ScAg2Ga (No. 194) by r2SCAN (remark: metallic, and in good metals electrons carry most of the heat) -> ratio of bulk modulus to shear modulus 2.54, longitudinal elastic wave velocity (v_l) 4.49 km s⁻¹, transverse sound velocity 2.28 km s⁻¹, mean sound velocity v_m 2.56 km s⁻¹, Debye temperature 288 K, amorphous limit of the lattice thermal conductivity 0.72 W/m-K
V5Ru6Rh (No. 71) by r2SCAN (remark: metallic, and in good metals electrons carry most of the heat) -> ratio of bulk modulus to shear modulus 2.65, longitudinal elastic wave velocity (v_l) 6.44 km s⁻¹, transverse sound velocity 3.23 km s⁻¹, mean sound velocity v_m 3.62 km s⁻¹, Debye temperature 453 K, amorphous limit of the lattice thermal conductivity 1.3 W/m-K
CsGe (I41/acd) by r2SCAN -> ratio of bulk modulus to shear modulus 1.85, longitudinal elastic wave velocity (v_l) 2.42 km s⁻¹, transverse sound velocity 1.36 km s⁻¹, mean sound velocity v_m 1.51 km s⁻¹, Debye temperature 133 K, amorphous limit of the lattice thermal conductivity 0.25 W/m-K
CaSc3Au4 (No. 166) by r2SCAN (remark: metallic, and in good metals electrons carry most of the heat) -> ratio of bulk modulus to shear modulus 2.62, longitudinal elastic wave velocity (v_l) 3.67 km s⁻¹, transverse sound velocity 1.85 km s⁻¹, mean sound velocity v_m 2.07 km s⁻¹, Debye temperature 226 K, amorphous limit of the lattice thermal conductivity 0.55 W/m-K